DFT results

| compound | space group | theory | remark | formation enthalpy [eV per atom] |
|---|---|---|---|---|
| SrV2PdO8 | P-3, no. 147 | HSE06 hybrid DFT | - | -2.07 |
| HfZr2C | C2/c, no. 15 | HSE06 hybrid DFT | - | -0.49 |
| CuInSn | R-3m, no. 166 | HSE06 hybrid DFT | doubtful: it includes the strain energy of another functional's geometry | -0.02 |
| EuCuSF | P4/nmm, no. 129 | r2SCAN meta-GGA | - | -2.28 |
| CsBe4P3 | P4/mmm, no. 123 | DFT-LDA | doubtful: it includes the strain energy of another functional's geometry | -0.40 |
| Ca3VO4 | P2/c | GGA-PBEsol | - | -2.67 |
| ordered LiSn0.5Ge0.5Se1.5S0.5 | Cm, no. 8 | HSE06 hybrid DFT | - | -0.78 |
| CaH4Se2Br2 | C2/m, no. 12 | r2SCAN meta-GGA | - | -0.76 |
| ordered Mg0.25Cd0.25Zn0.5Te | Cm, no. 8 | PBEsol+D3(BJ) | doubtful: it includes the strain energy of another functional's geometry | -0.39 |
| HfCo5 | Cmmm, no. 65 | GGA-PBEsol | - | -0.13 |
| ZrV2C | P6_3/mmc, no. 194 | SCAN+rVV10 | doubtful: it includes the strain energy of another functional's geometry | -0.28 |
| Pt2CoNiCu2Al4 | Cm, no. 8 | OFR2 | doubtful: it includes the strain energy of another functional's geometry | -0.47 |
| TiCr3N4 | Pm-3m | HSE06 hybrid DFT | not the ground state | -1.01 |
| TiZrCGe | P-6m2, no. 187 | GGA-PBEsol | - | -0.87 |
| PtAu | Pmmn, no. 59 | GGA-PBEsol | - | 0.06 |
| AgCuHgSnSe4 | I-4, no. 82 | HSE06 hybrid DFT | doubtful: it includes the strain energy of another functional's geometry | -0.36 |
| KBaAgVSe4 | I-4 | HSE06 hybrid DFT | - | -1.16 |
| AuIn3 | Pmm2, no. 25 | PET-MAD-S 1.6 (machine-learned potential) | - | -0.03 |
| RhNi2Mg3 | P4/mmm, no. 123 | r2SCAN meta-GGA | - | -0.23 |
| HfNb3N4 | I4/mmm, no. 139 | r²SCAN+D3(BJ) | - | -1.37 |
| ordered AlP0.125As0.875 | R3m, no. 160 | GGA-PBEsol | - | -0.45 |
| VTi2SiC4 | P3m1 | HSE06 hybrid DFT | - | -0.15 |
| MoCo4Rh2Ga | P4/mmm | r2SCAN meta-GGA | doubtful: the reference from which the result counts may be unsound | 0.02 |
| YLaIrZn | F-43m, no. 216 | GGA-PBEsol | - | -0.47 |